Simulation summary

BSG (Si<sub>30</sub>B<sub>8</sub>O<sub>72</sub>, B:Si = 4:15), reaction B-O + H2 → B-H + H-O of one molecule with one B-O bond, at one 1.37 Å bond picked for a low transition state, with the attacked B bonded to 3 O, and the leaving O to 1 B and 1 Si at an angle of 124° to the bond, before the molecule comes by r2SCAN+rVV10 (remark: the glass is a bond-switching model) => Bader charge of the attacked B 2.43 e, Bader charge of the leaving O -1.62 e
amorphous SiBCN with 8% H (modelled as Si28B24N54C8H10), reaction B-C + CH3OH → B-OCH3 + H-C of one molecule with one B-C bond, at one 1.53 Å bond picked for a low transition state, with the attacked B bonded to 2 N and 1 C, and the leaving C to 2 B and 2 Si at angles of 86°, 113° and 129° to the bond, with the molecule beside it, before it reacts by r2SCAN+rVV10 (remark: the glass is a bond-switching model) => Bader charge of the attacked B 2.15 e, Bader charge of the leaving C -2.65 e, Bader charge of the molecule's O -1.19 e, Bader charge of the transferred H 0.61 e